Simulation summary

[DFT-PBEsol] LiSr4B3N6 (Im-3m), neutral vacant Sr site (Va_{Sr}), supercell of 28 atoms (remark: doubtful: the moment doesn't fit the electron count, so bands are partly filled on this k-mesh): cell spin magnetic moment = 1.333 Bohr magnetons, maximum local spin moment = 0.068 Bohr magnetons